First-principles data

orthorhombic WIr₈Tl in Cmmm, orthorhombic; r2SCAN; volume: 16.4 Å³/atom
hexagonal FeRuP(20-21) in P-62m, hexagonal; r2SCAN; surface energy: 1.78 J/m2
orthorhombic Fe₁₄Cu₃Al₁₀Si in Pmm2, orthorhombic; r2SCAN; bulk modulus: 140 GPa
orthorhombic Ag₂SnSe₂S in Cmc2₁, orthorhombic; HSE06; calculated least direct gap: 0.88 eV
orthorhombic ordered CdSe₀.₂₅S₀.₇₅ in Pmn2₁, orthorhombic; DD-RSH-CAM with spin-orbit coupling; calculated excess of the least direct gap over the band gap by DD-RSH-CAM: 0.00 eV
monoclinic Li₂Ag₈Pb₅Mg₅S₂₀(21-1) in C2, monoclinic; r2SCAN+rVV10 (remark: may be polar); surface energy: 0.55 J/m2
monoclinic Nb₂WMoO₁₁ in P2₁/m, monoclinic; r2SCAN+rVV10; magnetic moment: 0.00 μB/atom
tetragonal ordered Sn₀.₂₅Ge₀.₅Si₀.₂₅ in I-42d, tetragonal; QSGW; calculated band gap: 1.16 eV
triclinic Mg₈Zn₈Sn₇Ge₉AsN₃₁(001) in P1, triclinic; r2SCAN; surface energy: 1.60 J/m2
trigonal Ta₃W₁₂MoN₂₄ in P-31m, trigonal; r2SCAN; bulk modulus: 275 GPa
K3Cu2Au11 in P21/m; PBEsol; density: 12.24 g/cm³; energy above competing phases: 47 meV/atom; states at Fermi level: 0.24 per eV per atom
Sn3As2O in Cm; r2SCAN; formation energy: -0.32 eV/atom
triclinic Mg₂Cd₁₅Al₂Si₆O₃₂ in P-1, triclinic; r2SCAN; volume: 13.0 Å³/atom
rhombohedral AuNb₂S₄ in R-3m, rhombohedral; r2SCAN+rVV10; magnetic moment: 0.00 μB/atom
orthorhombic ordered Sc₄C₂SI₀.₅Br₀.₅ in Pmm2, orthorhombic; r2SCAN; magnetic moment: 0.00 μB/atom
CoAlO2(OH)2 in Pm; HSE06; calculated least direct gap: 4.51 eV
SbO(PO4) in C2/c; r2SCAN+rVV10; density: 4.49 g/cm³; energy above competing phases: -106 meV/atom; cohesive energy: 4.93 eV/atom
orthorhombic La₃GaO₆(110) in Cmc2₁, orthorhombic; r2SCAN; ionization potential: 4.96 eV
tetragonal LiZnGaAs₂ in P-4m2, tetragonal; HSE06; calculated least direct gap: 1.07 eV; calculated band gap with spin-orbit coupling: 0.97 eV
monoclinic ordered Sr₀.₅Ca₀.₅WO₄ in C2/m, monoclinic; PBE0; formation energy: -2.64 eV/atom
tetragonal Ba₂Zr₁₁ZnAl₂Bi₂ in I4/mmm, tetragonal; r2SCAN; shear modulus: 27 GPa; Young's modulus: 64 GPa
Cs2Li2Ge4Ta2O15 in R32; r2SCAN; shear modulus: 31 GPa; Young's modulus: 80 GPa
orthorhombic CuCl₂ in Pnnm, orthorhombic; HSE06; calculated least direct gap: 2.90 eV
InAlO3 in C2/m; G0W0 from r2SCAN (with r2SCAN's spin-orbit coupling added); calculated least direct gap by G0W0 with spin-orbit coupling: 5.32 eV; calculated excess of the least direct gap over the band gap by G0W0 with spin-orbit coupling: 0.12 eV
triclinic Li₇Au₂Ta₁₅O₄₄ in P1, triclinic; r2SCANh; calculated band gap: 2.10 eV
orthorhombic Ni₄Pt₄Cu₃In₄Sn₄ in Amm2, orthorhombic; r2SCAN; magnetic moment: 0.00 μB/atom
hexagonal AlW₃N₆(11-23) in P6₃/mcm, hexagonal; r2SCAN; surface energy: 1.17 J/m2
orthorhombic Se₂S₆ in Fddd, orthorhombic; r2SCAN+rVV10; magnetic moment: 0.00 μB/atom
CoAsO4 in P3121; r2SCAN+U; magnetic moment: 0.00 μB/atom
Sc3Zr2N4 in R-3m; r2SCAN; volume: 13.2 Å³/atom
Rh2NbSn in I4/mmm; r2SCAN; shear modulus: 66 GPa; Young's modulus: 180 GPa
orthorhombic Sc₂Nb₃Si₄ in Pnma, orthorhombic; r2SCAN; bulk modulus: 155 GPa